{"compound": "bare monoclinic-phase HfO₂ (1̄11) substrate", "system": "surface Hf atom (bonded to 5 O, and to I of the adsorbate; 0.8 Å below the adsorbate-free surface's top heavy atom) beside reacted TiI4 (split into I3Ti (on Hf and O) and I (on Hf)), coverage 0.76 × 10¹⁴ cm⁻²", "method": "HSE06 ΔSCF on r²SCAN+rVV10 geometries", "remark": "its lab check passed, but had no case like this; its calibration, in a metal, may not carry over; other products may be lower; less sure for a transition metal in a compound", "binding energy E_b of the hafnium 4f7/2 level with respect to the vacuum level of the surface without adsorbates (calibrated to one measured line) [eV]": 21.40}
{"compound": "gaseous FeBr(CO)3", "system": "name: bromotricarbonyliron", "method": "CCSD(T)//ωB97X-D3(BJ)", "remark": "not checked against measurements; a large triples correction; a ground state's spin is unsure", "ionization energy (adiabatic) [eV]": 7.85}
{"compound": "gas-phase dissociative electron attachment e⁻ + InCl2(hfac) → InCl(hfac)⁻ + Cl", "system": "hfac: hexafluoroacetylacetonato", "method": "B2GP-PLYP-D3(BJ)//ωB97X-D3(BJ)", "remark": "not checked against measurements", "0 K thermochemical limit for the reaction [eV]": 0.23}
{"compound": "V_O near the SiO₂/Al₀.₂₅Ga₀.₇₅N interface on the polar faces of Al₀.₂₅Ga₀.₇₅N", "system": "4.4 Å deep in a-SiO₂ beyond interface no. 1 (metal-polar Al₀.₂₅Ga₀.₇₅N(0001)), site bound to 2 Si", "method": "HISS", "remark": "one site in one model; includes a wider rearrangement of the stack; not converged with the cell's size; the same calculation in HSE06 missed its lab check", "effective correlation energy U for defect charge q = +1 [eV]": 0.84}
{"compound": "rutile TiO2", "space_group": "P42/mnm", "system": "F on O's site next to Mg on Ti's site, charge -1, atom: O with 2 Ti at 1.85 to 1.89 Å and 1 Mg at 2.04 Å, 2.0 Å from the defect", "method": "PBEsol ΔSCF on r²SCAN geometries", "remark": "such values missed their lab check", "ΔE_B(O 1s) relative to the perfect crystal [eV]": -0.16}
{"compound": "Mo3Si", "space_group": "Pm-3n", "system": "free-standing 0.87 nm diameter [110] nanowire, 28 atoms per repeat, as Mo21Si7", "method": "r2SCAN meta-GGA", "remark": "this method missed its lab check on elements' work functions", "electron work function [eV]": 3.73}
{"compound": "cubic diamond (carbon)", "system": "substitutional manganese impurity, net spin 2 μB at charge +1 and 1 μB at charge 0", "method": "r2SCAN meta-GGA", "remark": "this method missed its lab check", "(0/+) defect level above the top of the valence band [eV]": 1.04, "donor ionization energy (0/+) [eV]": 3.32}
{"compound": "h-boron nitride", "space_group": "P6₃/mmc, hexagonal", "system": "nearest-neighbor C(B)–V(N) pair, at the measured lattice, charge -1, spin 1/2, about C1 symmetry, nucleus: B with 3 N at 1.46 to 1.56 Å, 3.03 Å from the atom with the most spin", "method": "HSE06 hybrid DFT", "remark": "this charge is never the stable one; in a test radical the isotropic part was over 25% off the all-electron value", "isotropic ¹¹B hyperfine coupling constant [MHz]": -1.28, "axial part b of the boron-11 hyperfine tensor (where A∥ = a + 2b) [MHz]": 0.94}
{"compound": "abstraction Si(CH₃)₄(g) + O(g) → Si(CH₂)(CH₃)₃(g) + OH(g)", "method": "PBE0-D3(BJ)//ωB97X-D3(BJ)", "remark": "the same calculation in ωB97M-V missed its lab check on activation energies", "enthalpy barrier at 298 K with respect to the free reactants on the triplet potential energy surface [kJ mol⁻¹]": -2.1}
{"compound": "SiH₃I on Co/Si-terminated CoSi₂(110)", "method": "detailed balance with unit sticking on rev-vdW-DF2", "remark": "this method missed its lab check on binding energies", "log10 of the thermal desorption rate constant k_des in s⁻¹ at 200 °C": 1.6, "log10 of the thermal desorption rate constant k_des in s⁻¹ at 300 °C": 4.2, "log10 of the thermal desorption rate constant k_des in s⁻¹ at 400 °C": 5.9}
{"compound": "clean TiC(100) surface", "system": "ordered monolayer of the amine C8H19N (R-NH2 → RNH2*, R = octyl), Γ = 5.36 molecules nm⁻², 1/cell", "method": "optB88-vdW on rev-vdW-DF2 geometries", "remark": "not checked against measurements; noisy by about 0.05 eV", "surface work function prior to functionalisation [eV]": 4.69}
{"compound": "second transition state in the aqueous cleavage of the Si-O bond of SiF3-OZr(OH)3 (a cluster model of a silicate of Zr) by water", "system": "3 further explicit waters, in pure water, associative path; at this point: 2 H transfers", "method": "B3LYP-D4/C-PCM", "Si-O bond distance (bond to the leaving group) [angstrom]": 1.650, "magnitude of the imaginary vibrational frequency [cm-1]": 310}
{"compound": "iridium", "space_group": "Fm3̄m, cubic", "system": "Cl interstitial at the (1/2)⟨110⟩ dislocation of 60° character, b = 1/2⟨110⟩, ξ ∥ ⟨110⟩, (111) glide plane, defect repeated periodically every 8.1 Å along the line", "method": "GGA-PBEsol", "distance of the lowest-energy site from the dislocation core centre [angstrom]": 2.0}
{"compound": "monoclinic zirconia", "system": "nearest-neighbor Cl(O)–Y(Zr) pair, charge +1, spin 1/2, on the O site with 3 Zr at a mean 2.09 Å, about C1 symmetry, nucleus: Zr with 7 O at 2.04 to 2.28 Å, 2.21 Å from the atom with the most spin", "method": "DD-PBE0 on HSE06 geometries", "remark": "this charge is never the stable one", "⁹¹Zr nuclear quadrupole coupling constant (NQCC) [MHz]": 22.4, "N↑ − N↓ in the atom's Voronoi cell [electrons]": -0.012}
{"compound": "reconstructed β-Si₃N₄(0001) surface, free of adsorbates", "system": "recoil ejection of Si from the surface, kick 50° from the outward normal at a random open azimuth to the Si atom, which has 3 Si-N bonds to the surface and lies 0.66 Å below the highest atom, 1.50 nm² cell at 0 K, one trajectory after a recoil of 22.33 eV, the departing fragment being the kicked atoms with any ligands that hung on them, less any that have broken away", "method": "r²SCAN molecular dynamics", "vertical rise of the escaping fragment at 6.87 fs [angstrom]": 0.53, "vertical rise of the escaping fragment at 13.76 fs [angstrom]": 1.07, "vertical rise of the escaping fragment at 19.99 fs [angstrom]": 1.55, "vertical rise of the escaping fragment at 26.7 fs [angstrom]": 2.04, "vertical rise of the escaping fragment at 34.34 fs [angstrom]": 2.51, "vertical rise of the escaping fragment at 45.14 fs [angstrom]": 3.02}
{"compound": "amorphous In-Zn oxide (In:Zn = 1:3)", "system": "In atom (with a share of the trapped electrons; neighbours O at 2.12, 2.18, 2.28 and 2.30 Å; nearest metal Zn at 2.86 Å; 1.71 Å from the defect) at an O vacancy with one H 2.4 Å away (charge -1; as H on metal; the missing O was bonded to 1 In and 3 Zn; the metals nearest to the vacant site are In at 1.7 Å, Zn at 1.8 Å, Zn at 2.0 Å, Zn at 2.3 Å and In at 3.3 Å)", "method": "LAK on r²SCAN geometries", "remark": "such values missed their lab check, which had only other elements; a learned potential made the glass; it may ionize in a larger cell; metals trap two of the electrons, and in HSE06 such forms are almost never as stable as charge +1", "¹¹⁵In NMR quadrupolar coupling parameter C_Q [MHz]": -266, "asymmetry parameter η of the electric field gradient tensor": 0.85}
{"compound": "amorphous indium gallium zinc oxide (In:Ga:Zn = 1:4:1 in atomic ratio) with interstitial hydrogen", "system": "mean across samples", "method": "HSE06 + transition-state theory with r²SCAN prefactors", "remark": "a learned potential made the glass; the activation energy is too high, to judge by measurements", "log₁₀(D / cm² s⁻¹) in charge state +1 at 100 °C": -19.7}
{"compound": "Hf(CH₃NCH₂)* → Hf* + CH₃NCH₂* step on a HfSi(210) surface (b < c < a) terminated by Si", "method": "optB88-vdW//rev-vdW-DF2", "remark": "the same calculation in rev-vdW-DF2 missed its lab check; the saddle has no imaginary mode on a rigid slab", "activation energy (E_a) relative to the adsorbed reactant state [eV]": 1.31}
{"compound": "Hf at the coincidence interface of Cu(111) with Ti-terminated TiN(111)", "system": "one solute atom per 0.66 nm², matched at 4:3 surface cells, rotated by 30°, TiN strained by -2.4% and -2.4%", "method": "RPBE", "remark": "the same calculation in r2SCAN missed its lab check; an idealized interface, with no sites tried inside the TiN; the conductor would break within itself first", "Rice-Wang strengthening energy per solute atom (positive = strengthening, negative = embrittling), solute remaining on the Cu surface [eV]": 0.04}
{"compound": "BCl₃ adsorbed on the clean Ni(100) surface", "system": "molecularly adsorbed at 1.04 per nm²", "method": "vdW-DF2", "remark": "the same calculation in r2SCAN+rVV10 missed its lab check; at best metastable, as a reacted form is lower in r2SCAN+rVV10", "adsorption energy E_ads (negative = exothermic) [eV]": -0.51}
{"compound": "Hf₀.₅Zr₀.₅O₂:Sr (Pca2₁, 3.12% cation-site substitution, 1.56% of O sites vacant for charge balance)", "system": "ε = +1% (biaxial), (001) film, Zr₁₆Hf₁₅SrO₆₃ SQS supercell, uniform P reversal, spacer and polar layers trading places", "method": "DFT-LDA", "remark": "not checked against measurements", "ΔE_sw (switching barrier) [meV per formula unit]": 39.5, "end-point energy difference of the switching path (final minus initial) at fixed dopant arrangement [meV per formula unit]": 18.5, "½ΔP on switching, c-axis component [μC/cm2]": 49.2}
{"compound": "amorphous indium-gallium oxide (1:2 In:Ga)", "system": "O atom (bonded to 1 In and 2 Ga at 1.85 to 2.10 Å) (the lower in coupling of 2 such), sample 7, generated by quenching, no defect introduced", "method": "r2SCAN meta-GGA", "remark": "such values missed their lab check; a learned potential made the glass", "C_Q (e²qQ/h) of ¹⁷O [MHz]": 5.15, "asymmetry parameter η of the electric field gradient tensor": 0.19}
{"compound": "HZO", "space_group": "Pc, monoclinic", "system": "nearest-neighbor Al(Hf)–N(O) pair, polar orthorhombic phase, Hf and Zr in alternate (001) planes, charge +1, spin 1/2, on the O site with 2 Hf and 1 Zr at a mean 2.11 Å, about C1 symmetry, nucleus: N with 1 O at 1.40 Å, 1 Al at 1.93 Å and 1 Zr at 2.36 Å, part of the defect and with the most spin", "method": "DD-PBE0 on HSE06 geometries", "¹⁴N isotropic hyperfine coupling constant [MHz]": 30.6, "dipolar hyperfine coupling T of ¹⁴N (A∥ = A_iso + 2T) [MHz]": 41.7, "e²Qq/h (¹⁴N) [MHz]": -6.65, "N↑ − N↓ in the atom's Voronoi cell [electrons]": 0.804}
{"compound": "amorphous InGaZnO_x (In/Ga/Zn molar ratio 2/1/1)", "system": "O atom (neighbours Ga at 1.92 Å (which has 3 O), In at 2.15 Å (5 O), In at 2.23 Å (6 O), In at 2.39 Å (6 O); 3.2 Å from the defect) at an O vacancy (charge 0; the missing O was bonded to 1 In, 1 Ga and 1 Zn; nearest metals Ga at 1.5 Å, In at 1.9 Å, Zn at 2.5 Å, Ga at 3.4 Å and Zn at 3.5 Å), 1 eV broadening applied, energy calibrant: measured ZnO peak", "method": "r²SCAN with a full core hole", "remark": "such values missed their lab check; a learned potential made the glass", "X-ray absorption onset E_onset at the O K edge (0.25 Mb criterion) [eV]": 531.49, "absorption-weighted mean photon energy ⟨E⟩ at the O K edge from 528 to 548 eV [eV]": 538.43, "energy position of peak 1 of 3 in the O K-edge X-ray absorption near-edge structure [eV]": 533.7, "O K-edge NEXAFS peak energy (2nd peak out of 3) [eV]": 537.9, "O K-edge XAS peak energy E_peak (3rd of 3) [eV]": 545.9}
{"compound": "amorphous InGaZnO_x (In/Ga/Zn molar ratio 2/1/3)", "system": "O atom (neighbours Zn at 1.92 Å (which has 4 O), Zn at 2.01 Å (5 O), In at 2.03 Å (6 O), In at 2.54 Å (5 O)), non-defective cell, melt-quench realization 4, spectrum broadened by 1 eV, photon energies calibrated using the experimental ZnO peak", "method": "r²SCAN with a full core hole", "remark": "not checked against measurements; a learned potential made the glass", "O K-edge σ_abs at peak 1 of 2 [Mb]": 0.96, "O K-edge absorption cross section at the 2nd of 2 peaks [Mb]": 0.83}
{"compound": "Si(100)-(2×1), with one H on each dimer atom", "system": "band of the Si-H stretch of SiH bonded to three Si (the highest in wavenumber of 3 such; one mode per cell) at the reacting site after the step Si-H* + Ir(acac)3 → Si-Ir(acac)2* + Hacac, 1.2 nm² cell", "method": "GGA-PBEsol", "remark": "the product may have lower forms", "average bond length for the stretching mode [angstrom]": 1.499}
{"compound": "4-atom Zn nanocluster on a single-layer 1T-SnS₂ nanosheet", "system": "lowest-energy isomer identified, without surface reaction", "method": "HSE06+D3(BJ)//r²SCAN+rVV10", "remark": "the same calculation in r2SCAN+rVV10 missed its lab check; the flat form isn't level", "binding energy per atom relative to free atoms (positive = bound) [eV]": 0.84, "reaction energy for dissociation into adsorbed fragments of 2 and 2 atoms [eV]": 0.17}
{"compound": "Au(111) (clean)", "system": "band of the antisymmetric deformation of CH3 bonded to N (4 modes per cell) at the reacting site after the step SiMe3(NMe2) → SiMe3* + NMe2*, A_cell = 1.2 nm²", "method": "GGA-PBEsol", "remark": "not checked against measurements; the real surface's full reconstruction is left out; the product may have lower forms", "I_IR per cell (E ⊥ surface) [km/mol]": 2.9}
{"compound": "clean NiSi(010) surface (indexed in Pnma with b as the shortest axis)", "system": "surface Si atom (bonded to 6 Ni, and to Hf of the adsorbate; 1.4 Å below the adsorbate-free surface's top heavy atom) beside reacted HfI4 (split into HfI2 (on Ni and Si), I (on Ni) and I (on Si)), coverage 0.89 × 10¹⁴ cm⁻²", "method": "PBEsol ΔSCF on r²SCAN+rVV10 geometries", "remark": "its lab check passed, but had no case like this; the thin slab distorts; the surface is metastable, as it has a lower form; other products may be lower", "BE(Si 2p3/2) relative to the Fermi edge with single-line experimental calibration [eV]": 99.70, "Si 2p3/2 CLS relative to the substrate component [eV]": -0.06}
{"compound": "CH₃CH₂OH* → CH₃CH₂O* + H* on Ru(0001) precovered with 1.3 cod nm⁻²", "system": "1.59 nm² cell, cod: 1,5-cyclooctadiene", "method": "harmonic transition-state theory on rev-vdW-DF2", "remark": "this method missed its lab check on clean surfaces' barriers; any barrier to entering the layer is left out", "log10 of the reactive uptake coefficient at 300 °C, excluding site blocking by the layer": -1.3}
{"compound": "a free-standing (110) film of 4 cation layers cut from α-PbO2-type (Pbcn) GeO2", "system": "indexed on a 4.3 × 5.3 × 4.8 Å cell, with 3 H2O taken up on each face per 33 Å² cell", "method": "r²SCAN+rVV10", "remark": "not checked against measurements; some molecules are loosely bound and turn easily; sensitive to the arrangement of H; the k-mesh can miss a band edge", "mean ionization potential (IP) of the top and bottom surfaces [eV]": 8.00, "electron affinity averaged over both surfaces [eV]": 4.64, "calculated electronic band gap (counting any surface states) [eV]": 3.4}
{"compound": "α-cristobalite SiO₂(101) surface with 4.9 single silanol groups per nm²", "system": "band of the O-H stretch of weakly hydrogen-bonded OH bonded to In and Si (one mode per cell) at the reacting site before the step In-O-H* + HfCl4 → In-O-HfCl3* + HCl (earlier: InMe3 binds at O-H and loses Me as CH4, then H2O replaces the grafted group's Me with OH, releasing CH4 (twice)), A_cell = 1.6 nm²", "method": "rev-vdW-DF2", "remark": "such values missed their lab check in r2SCAN+rVV10", "harmonic vibrational frequency [cm-1]": 3428}